Computed values

1. Ge$_3$Te$_2$S [#164]: r²SCAN+rVV10 enthalpy of formation -0.04 eV per atom
2. Zr$_2$Rh$_5$Ga [#123]: r²SCAN enthalpy of formation -0.87 eV per atom
3. LiCu$_2$PS$_4$ [#121]: the RPA on a reaction (on r²SCAN's orbitals) RPA-calculated energy change on liberating solid sulfur 0.71 eV per S atom
4. V4O7 [P-1], transition: Néel: HSE06 fit to orders Weiss temperature θ from exchange constants fitted to HSE06 spin-configuration energies -29 K [observed: Curie-Weiss temperature -20 K (fit above the metal-insulator transition)]
5. AgSbS [#62]: r²SCAN+rVV10 net spin moment 0.00 Bohr magnetons per atom
6. CaNi$_3$ [#166]: r²SCAN (remark: the magnetic order is undecided) net spin moment 0.26 Bohr magnetons per atom
7. TiRe2 [I4/mmm], (103) surface: r²SCAN electron work function 4.75 eV
8. Ga$_4$V$_2$O$_9$ [#12]: r²SCAN+U calculated smallest direct band-gap energy E$_g$,dir 1.68 eV
9. Hf$_2$TiC$_3$ [#71]: r²SCAN net spin moment 0.00 Bohr magnetons per atom
10. CuCdGaS$_3$ [#8]: HSE06 calculated E$_{gap}$ 1.42 eV
11. α-AlO(OH): diffusion Monte Carlo on cohesion (with LDA's fixed nodes, against r²SCAN) ΔE$_{coh}$ (DMC − DFT) 0.03 eV per atom
12. LiAgF$_4$ [#15]: r²SCAN net spin moment 0.00 Bohr magnetons per atom
13. Ti$_6$Fe$_7$Al$_{16}$ [#225], (100) surface plane: r²SCAN specific surface energy 1.94 J/m^2
14. Li$_{11}$Mn$_{12}$(BO$_3$)$_{12}$ [#1]: r²SCAN+U calculated E$_{gap}$ 0.91 eV
15. La2Zr2O7 [Fd-3m]: G₀W₀@r²SCAN (with r²SCAN's spin-orbit coupling added) calculated minimum direct band gap (G0W0+SOC) 6.02 eV, calculated G0W0+SOC direct–fundamental gap difference 0.00 eV
16. PbTe$_2$ [#140], (213) surface plane: r²SCAN+rVV10 specific surface energy 0.39 J/m^2
17. TaBeGa [#194]: the RPA on formation and cohesion (on r²SCAN's orbitals) E$_f$ (RPA) -0.20 eV per atom, atomisation energy per atom within the random phase approximation (RPA) 4.86 eV per atom
18. LiBC [#194]: G₀W₀@r²SCAN offset of the lowest direct bandgap above the fundamental bandgap in one-shot GW before excitonic corrections 0.34 eV
19. Li$_2$V$_6$O$_{13}$ [#12]: r²SCAN calculated E$_{gap}$ 0.00 eV
20. Ta$_4$NbRe$_3$ [#47], (001) surface plane: r²SCAN specific surface energy 2.99 J/m^2
21. YRh$_2$ [#227]: r²SCAN ρ$_{calc}$ 9.29 g/cm^3, decomposition energy ΔE$_d$ (compound minus competing phases) -84 meV/atom, cohesive energy (E$_{coh}$) 5.77 eV per atom, density of states at the Fermi level 0.48 per eV per atom
22. Cd$_4$Te$_2$SeS [#121]: r²SCAN modulus of rigidity (G) 15 GPa, tensile modulus 40 GPa
23. Li2SbS3 [P-1]: an optimally tuned hybrid (PBE-based) short-range HFX fraction α$_{SR}$ (tuned) 31.7 %, spatial spread of the Wannier orbital on which the hybrid functional is tuned 2.18 Å²
24. FeNiPt$_2$ [#123]: r²SCAN ρ$_{calc}$ 15.49 g/cm^3, decomposition energy ΔE$_d$ (compound minus competing phases) -25 meV/atom, cohesive energy (E$_{coh}$) 5.47 eV per atom, density of states at the Fermi level 0.54 per eV per atom [observed: density 15.39 g/cm³ (ferronickelplatinum, calculated from X-ray cell)]